DFT results

| compound | symmetry | system | functional | result |
|---|---|---|---|---|
| Ta2PtSe2 | I4/mmm | - | r2SCAN+rVV10 | formation energy -0.56 eV atom⁻¹ |
| HfZrN2 | R-3m | spin-orbit: if heavy | the Boltzmann equation for a metal (on r2SCAN's electron-phonon coupling, with PBEsol's spin-orbit correction) | intrinsic (phonon-limited) resistivity ρ at 300 K 19.16 μΩ cm; minimum over directions of the phonon-limited resistivity ρ at 300 K (r2SCAN, with SOC correction if any) 17.96 μΩ cm; r2SCAN electrical resistivity anisotropy ratio (max/min, including any SOC correction) 1.23; electronic mean free path ℓ at T = 300 K from r²SCAN, with any spin–orbit coupling correction included 4.3 nm; electron transport relaxation time τ_tr at 300 K (Drude model, r2SCAN, incl. any SOC correction) 4.2 fs; ρ(300 K) for 8 nm × 8 nm wire (r2SCAN, SOC-corrected where applicable) 27.0 μΩ cm |
| MgTc2B2 | P4/mbm | - | r2SCAN | formation energy -0.38 eV atom⁻¹ |
| Ti2WRe5 | R-3m | (10-10) surface | r2SCAN | workfunction 4.25 eV |
| tetragonal Pd₂InSb | P4/mmm | (201) surface plane | PBEsol | E_surf 0.72 J m-2 |
| cubic Ti₂C | - | (100) surface plane | r2SCAN | E_surf 2.06 J m-2 |
| rhombohedral AgBi₅Te₂ | R3m | (0001) surface plane | r2SCAN+rVV10 | E_surf 0.24 J m-2 |
| hexagonal MgTe | P6₃/mmc | temperature: 900, bands: hse06, carriers: electrons, doping: 19 | phonons at Γ and the response to a field (r2SCAN+rVV10) | total (electronic + ionic) dielectric constant passed to AMSET 19.7; effective phonon energy for polar optical scattering 31 meV |
| monoclinic BiSbTe₃ | P2₁/m | - | HSE06 | calculated minimum direct energy gap 0.66 eV |
| tetragonal Hf₂Ti₄Os₅Hg | P4/mmm | - | PBEsol | ρ_calc 14.91 g/cc; density of states at the Fermi energy 0.43 per eV per atom |
| Cs6Cr7Te10 | Amm2 | temperature: 300 | Boltzmann equation in r2SCAN | mean fractional phonon linewidth ⟨Γ/ω⟩ at T = 300 K from r²SCAN 3.0 %; r2SCAN coherence fraction κ_C/(κ_P + κ_C) at 300 K 22 % |
| BaSbTe3 | P212121 | (010) surface | r2SCAN | E_surf 0.30 J m-2 |